Computed values

| Formula | Symmetry | Functional | Volume [Å3/atom] |
|---|---|---|---|
| monoclinic TiMoN2 | C2/m, No. 12 | PET-MAD-S 1.6 (machine-learned potential) | 9.9 |
| orthorhombic Pd2CuSn | Pmm2, No. 25 | MACE-MPA-0 (machine-learned potential) | 15.9 |